Computed values

Crystal & Symmetry & System & lab value & Method & Remark & Formation enthalpy [eV/atom] \\
\hline
Ca3Co6NiB2 & R-3m & - & - & PBE & - & -0.10 \\
tetragonal lithium rhodium silicide (LiRh$_{2}$Si$_{2}$) & P4/mbm & - & - & PBE & - & -0.76 \\
monoclinic Cd1 Fe1 S2 Sb2 & Pm & - & - & SevenNet-l3i5 (machine-learned potential) & - & -0.25 \\
hexagonal As1 B2 N1 & P$\bar{6}$m2 & - & - & rev-vdW-DF2 & - & 0.68 \\
CSi3O8 & C2/m & - & - & LDA & doubtful: it includes the strain energy of another functional's geometry & -2.25 \\
tetragonal cesium lead chloride (CsPbCl$_{3}$) & I4/mcm & - & - & optB86b-vdW & doubtful: it includes the strain energy of another functional's geometry & -1.71 \\
orthorhombic potassium plumbate (K$_{2}$PbO$_{3}$) & Cmcm & - & - & PBE & doubtful: it includes the strain energy of another functional's geometry & -1.23 \\
cubic intermetallic Ta$_{3}$Sn & Pm$\bar{3}$n & - & - & PBEsol & - & -0.08 \\
stishovite (silica) & P4$_{2}$/mnm & - & formation enthalpy = -874.4 kJ/mol (stishovite, 298 K) & MACE-MPA-0 (machine-learned potential) & - & -2.78 \\
hexagonal ordered MoS$_{0.5}$Se$_{0.5}$Te & P$\bar{6}$m2 & P$\bar{6}$m2 ordering, 0% unlike pairs & - & r2SCAN+rVV10 & - & -0.54 \\
rhombohedral Al1 As2 In6 Sb5 & R3m & - & - & PBE & doubtful: it includes the strain energy of another functional's geometry & -0.14 \\
monoclinic yttrium scandium indium nitride (Y$_{3}$Sc$_{2}$In$_{3}$N$_{8}$) & Cm & - & - & r2SCAN & - & -1.26 \\